DFT results

crystal; system; functional; remark; result
acac adsorbed on Ir(100); acac: acetylacetonate; rev-vdW-DF2; -; "nearest surface Ir distance from adsorbate C 2.16 angstrom; nearest surface Ir distance from adsorbate O 2.00 angstrom; largest C-C bond length inside the adsorbate 1.51 angstrom; internal C-O bond length of the adsorbate 1.35 angstrom"
CH₂CHCH adsorbed on the AlCl-precovered (5.9 nm⁻²), Al/Ir-terminated IrAl(110) surface; A = 1.02 nm²; rev-vdW-DF2; the layer rearranges into a higher form than its reference, and a lower one may exist; "nearest surface Ir distance from adsorbate C 1.96 angstrom; length of the longest C-H bond within the adsorbed species 1.10 angstrom; largest C-C bond length inside the adsorbate 1.43 angstrom"